Within r²SCAN+rVV10, BaLa<sub>2</sub>S<sub>4</sub> in No. 62 is found to have an average Bader volume per Ba atom of 26.5 Å³, an average Bader volume per La atom of 21.3 Å³ and an average Bader volume per S atom of 31.2 Å³. TlVPS5 in C2/m was studied in DFT-r2SCAN, where its volume equals 25 Å3/atom. Within DFT-r2SCAN, tetragonal Co2NNiPt in P4/mmm is found to have a mean Bader charge on cobalt atoms of 0.79 e, a mean Bader charge on nickel atoms of 0.55 e, a mean Bader charge on platinum atoms of -0.79 e and a mean Bader charge on nitrogen atoms of -1.34 e. Within DFT-r2SCAN, HfZn<sub>11</sub>Al in No. 12 is found to have a R at λ = 450 nm of 69 %, a R at λ = 550 nm of 64 %, a R at λ = 633 nm of 63 % and a R at λ = 650 nm of 63 %. La12Co5Sb in Immm was studied in DFT-r2SCAN, where its volume equals 28 Å3/atom. Ni<sub>5</sub>CuIn<sub>2</sub> in No. 55 was studied in DFT-r2SCAN, where its resistivity × MFP, worst axis equals 16.0 ×10⁻¹⁶ Ω m² and its degree of spin polarization of the current equals 31 %. Zr3Ti2Ge3 in P63/mcm was studied in DFT-r2SCAN, where its volume-normalized absorption cross section of a small nanosphere in water (400–700 nm) equals 14 μm²/μm³ and its volume-normalized absorption cross section of a small nanosphere in water (700–1350 nm) equals 4.8 μm²/μm³. Within DFT-HSE06, thulium disilicate (Tm<sub>2</sub>Si<sub>2</sub>O<sub>7</sub>) in No. 12 (remark: 4f levels left out) is found to have a theoretical band gap E<sub>g</sub> of 6.6 eV. Li<sub>3</sub>Mn<sub>2</sub>Cl<sub>7</sub> in No. 36 was studied in DFT-HSE06, where its theoretical lowest direct bandgap equals 5.64 eV. Nb<sub>4</sub>WSi<sub>3</sub> in No. 140 was studied in DFT-r2SCAN, where its CIELAB lightness L* equals 79, its CIELAB a* equals 2, its b* (CIELAB color) equals 3 and its chroma C* equals 3. scandium (Sc) in No. 166 was studied in DFT-r2SCAN, where its plasma frequency equals 2.23 eV, its Fermi velocity v<sub>F</sub> (rms) equals 2.49 ×10⁵ m/s, its product of resistivity and mean free path equals 25.5 ×10⁻¹⁶ Ω m², its smallest intraband plasma frequency equals 1.21 eV, its ω<sub>p</sub>,max equals 2.60 eV and its best-axis ρλ equals 18.9 ×10⁻¹⁶ Ω m². Ca<sub>3</sub>Sc<sub>2</sub>NpN<sub>6</sub> in No. 12 was studied in DFT-r2SCAN, where its out-of-plane hole effective mass (⊥ ab) equals 43 m_0. Within r²SCAN+rVV10, Sb<sub>3</sub>AsTe<sub>3</sub> in No. 166 is found to have an elastic tensor component C<sub>11</sub> of 86.1 GPa, an elastic tensor component C<sub>12</sub> of 24.9 GPa, an elastic tensor component C<sub>13</sub> of 22.8 GPa, an elastic tensor component C<sub>33</sub> of 38.1 GPa, an elastic tensor component C<sub>44</sub> of 24.0 GPa and an elastic tensor component C<sub>14</sub> of -12.7 GPa. Within DFT-r2SCAN, Y<sub>2</sub>AlSnC in No. 123 is found to have a R at λ = 450 nm of 49 %, a R at λ = 550 nm of 49 %, a R at λ = 633 nm of 52 % and a R at λ = 650 nm of 52 %. Within DFT-r2SCAN, NiRh<sub>4</sub>CuIn<sub>2</sub> in No. 123 is found to have an interband contribution to ε<sub>2</sub> at 0.5 eV of 44, an interband contribution to ε<sub>2</sub> at 0.75 eV of 47, an interband contribution to ε<sub>2</sub> at 1 eV of 35, an interband contribution to ε<sub>2</sub> at 1.25 eV of 35, an interband contribution to ε<sub>2</sub> at 1.5 eV of 29 and an interband contribution to ε<sub>2</sub> at 2 eV of 21. Cs<sub>2</sub>Ce<sub>2</sub>O<sub>5</sub> in No. 12 was studied in DFT-r2SCAN, where its volume equals 24 Å3/atom. RbLiCrO4 in P63 was studied in DFT-r2SCAN, where its DOS effective mass m<sub>d</sub>* of the conduction band equals 14 m_0, its effective DOS N<sub>c</sub> (T = 300 K) equals 1.3e+21 per cm³, its energy distance from the lowest conduction band to the next equals 0.00 eV, its effective mass of a hole (m*<sub>h</sub>) equals 6.8 m_0, its hole DOS mass m<sub>dh</sub> equals 12 m_0 and its valence-band effective DOS at room temperature equals 1e+21 per cm³. Within r²SCAN+rVV10, YOI in P4/nmm is found to have an energy offset between the first and second valence bands of 0.00 eV. Rb3OsH7 in Fmm2 was studied in DFT-r2SCAN, where its electron effective mass equals 0.91 m_0. Within DFT-r2SCAN, ScPdSi<sub>2</sub> in No. 63 is found to have a B<sub>0</sub> of 132 GPa. Sc2ZrZn2 in P4/mbm was studied in DFT-r2SCAN, where its Fermi-level DOS projected onto Sc 3d orbitals (per eV per Sc atom) equals 0.86, its Fermi-level DOS projected onto Zr 4d orbitals (per eV per Zr atom) equals 1.28 and its Fermi-level DOS projected onto Zn 3d orbitals (per eV per Zn atom) equals 0.014. Within r²SCAN+rVV10 shifted to the HSE06 gap, RaAu2F12 in P-4m2 is found to have a static index of refraction (electronic only) of 1.68, a high-frequency relative permittivity of 2.84, a refractive index at 589 nm of 1.72, a birefringence in the long-wavelength limit of 0.003, a birefringence at 589 nm of 0.008 and an Abbe number of 24. Within r²SCAN+rVV10 shifted to the HSE06 gap, C<sub>11</sub>H<sub>9</sub>BrO<sub>4</sub> in No. 4 is found to have a theoretical absorption edge offset above E<sub>g</sub> of 0.01 eV, a direct absorption onset at α = 10 μm⁻¹ of 2.96 eV, a direct contribution to the absorption coefficient at 589 nm of 0.00 per μm and an ideal PCE at 0.5 μm absorber thickness (direct transitions only) of 5.1 %. Pt<sub>3</sub>Ag<sub>2</sub> in No. 139 was studied in DFT-r2SCAN, where its unscreened Drude ħω_p equals 5.97 eV, its lowest unscreened intraband plasma energy over electric-field directions equals 3.99 eV, its lowest bulk plasmon energy equals 23.40 eV, its localised surface plasmon Q factor (−ε<sub>1</sub>/ε<sub>2</sub>) for 633 nm light equals 0.75, its solar absorptance α<sub>s</sub> (opaque) equals 28 % and its T<sub>lum</sub> (film thickness 10 nm) equals 23 %.